First-principles data

HfPdCu (P4/mmm, tetragonal) | MACE-MPA-0 (machine-learned potential) | lowest optical-branch frequency at the BZ center (negative for an imaginary mode) 71.31 1/cm
Mn2FePdNi2 (P4mm, tetragonal) | SevenNet-0 (machine-learned potential) (remark: doubtful: it relaxed to a cell whose proportions differ from the given one's by over 8%) | lowest optical-branch frequency at the BZ center (negative for an imaginary mode) 76.87 1/cm
BaCuSbSe3 (P2_1/m, monoclinic) | MACE-MPA-0 (machine-learned potential) | lowest optical-branch frequency at the BZ center (negative for an imaginary mode) 36.29 1/cm
Cd3Zn2S2Se3 (R3m, rhombohedral) | PBEsol | lowest optical-branch frequency at the BZ center (negative for an imaginary mode) 25.80 1/cm
Hf2Ni3CuAl2 (P3m1, trigonal) | PET-OMat-S (machine-learned potential) | lowest optical-branch frequency at the BZ center (negative for an imaginary mode) 97.05 1/cm
MgYNiCu (F-43m, cubic) | PBEsol | lowest optical-branch frequency at the BZ center (negative for an imaginary mode) 86.64 1/cm
BeZn2SeTe2 (P3m1, trigonal) | PET-OMAD-S (machine-learned potential) | lowest optical-branch frequency at the BZ center (negative for an imaginary mode) 40.52 1/cm
MgZrPdCu (F-43m) | EAM (force field) | lowest optical-branch frequency at the BZ center (negative for an imaginary mode) 147.4 1/cm
V2Ru2Ga (Cmcm, orthorhombic) | PBEsol | lowest optical-branch frequency at the BZ center (negative for an imaginary mode) 86.92 1/cm
W2MoGe3Si3 (I4mm, tetragonal) | r²SCAN | lowest optical-branch frequency at the BZ center (negative for an imaginary mode) 102.8 1/cm
Mn2IrN (P-6m2, hexagonal) | PBEsol | lowest optical-branch frequency at the BZ center (negative for an imaginary mode) 154.3 1/cm
CaY2Cu (P4/mmm, tetragonal) | PBEsol | lowest optical-branch frequency at the BZ center (negative for an imaginary mode) 82.38 1/cm
Ti5CrRh4 (P4/mmm, tetragonal) | PBEsol | lowest optical-branch frequency at the BZ center (negative for an imaginary mode) 42.08 1/cm
Ru2CoNi (P-6m2, hexagonal) | PET-OMat-S (machine-learned potential) | lowest optical-branch frequency at the BZ center (negative for an imaginary mode) 114.6 1/cm
MgTiZn2 (Fm-3m) | PET-MAD-S 1.6 (machine-learned potential) | lowest optical-branch frequency at the BZ center (negative for an imaginary mode) 125.3 1/cm
TiRhGe (P6_3/mmc, hexagonal) | PET-OMAD-S (machine-learned potential) | lowest optical-branch frequency at the BZ center (negative for an imaginary mode) 87.53 1/cm
ScHf3C2S2 (P3m1, trigonal) | MACE-MPA-0 (machine-learned potential) | lowest optical-branch frequency at the BZ center (negative for an imaginary mode) 64.12 1/cm
Ba2MgBi2 (Ibam) | PBEsol | lowest optical-branch frequency at the BZ center (negative for an imaginary mode) 39.95 1/cm
BaMgY2O5 (Immm, orthorhombic) | SevenNet-0 (machine-learned potential) | lowest optical-branch frequency at the BZ center (negative for an imaginary mode) 54.24 1/cm
Ir2In5 (C2/c, monoclinic) | PET-OMAD-S (machine-learned potential) | lowest optical-branch frequency at the BZ center (negative for an imaginary mode) -31.70 1/cm
TiNb2Mo (F-43m, cubic) | LDA | lowest optical-branch frequency at the BZ center (negative for an imaginary mode) 157.9 1/cm
Fe2PtAu (P4/mmm) | EAM (force field) | lowest optical-branch frequency at the BZ center (negative for an imaginary mode) 70.26 1/cm
KAuCdS2 (P2/c) | PBEsol | lowest optical-branch frequency at the BZ center (negative for an imaginary mode) 35.73 1/cm
Ba2PN3 (Cmcm, orthorhombic) | PET-OMat-S (machine-learned potential) | lowest optical-branch frequency at the BZ center (negative for an imaginary mode) 69.01 1/cm